DFT results

Within DFT (r2SCAN), Au3 In2 Ni4 [C2/m] is found to have a shortest In–neighbor distance in the first coordination shell of 2.637 Å and a longest In–neighbour distance in the first coordination sphere of 2.909 Å.

Within DFT (r2SCAN), Al1 Ga2 In3 P6 [Pm] is found to have a shortest In–neighbor distance in the first coordination shell of 2.521 Å and a longest In–neighbour distance in the first coordination sphere of 2.571 Å.

Within DFT (r2SCAN), InGaAl3Sb5 [Cm] is found to have a shortest In–neighbor distance in the first coordination shell of 2.799 Å and a longest In–neighbour distance in the first coordination sphere of 2.827 Å.

InGa3AlSb5 [Cm] was studied in DFT (r2SCAN), where its shortest In–neighbor distance in the first coordination shell equals 2.766 Å and its longest In–neighbour distance in the first coordination sphere equals 2.824 Å.

BaCaRh4In2 [P2/m] was studied in DFT (r2SCAN), where its shortest In–neighbor distance in the first coordination shell equals 2.666 Å and its longest In–neighbour distance in the first coordination sphere equals 2.693 Å.

Within DFT (PBEsol), Fe1 In1 Y1 [C2/m] is found to have a shortest In–neighbor distance in the first coordination shell of 2.674 Å and a longest In–neighbour distance in the first coordination sphere of 2.707 Å.

Within DFT (r2SCAN), Au2 In1 Pd7 Sn2 [Cm] is found to have a shortest In–neighbor distance in the first coordination shell of 2.744 Å and a longest In–neighbour distance in the first coordination sphere of 3.225 Å.

wolframite-type InVO₄ [P2/c] was studied in DFT (r2SCAN), where its shortest In–neighbor distance in the first coordination shell equals 2.086 Å and its longest In–neighbour distance in the first coordination sphere equals 2.295 Å.

In1 Lu1 Sr2 Te4 [P2/m] was studied in DFT (r2SCAN), where its shortest In–neighbor distance in the first coordination shell equals 3.263 Å and its longest In–neighbour distance in the first coordination sphere equals 3.304 Å.

Within DFT (PBEsol), Ge3 In8 [C2/m] is found to have a shortest In–neighbor distance in the first coordination shell of 3.081 Å and a longest In–neighbour distance in the first coordination sphere of 3.416 Å.

Within DFT (r2SCAN), In1 Ni3 Pd3 Sn1 [Pm] is found to have a shortest In–neighbor distance in the first coordination shell of 2.675 Å and a longest In–neighbour distance in the first coordination sphere of 2.842 Å.

Ga1 In1 La3 Pt3 Sn1 [Pm] was studied in DFT (r2SCAN), where its shortest In–neighbor distance in the first coordination shell equals 2.853 Å and its longest In–neighbour distance in the first coordination sphere equals 3.496 Å.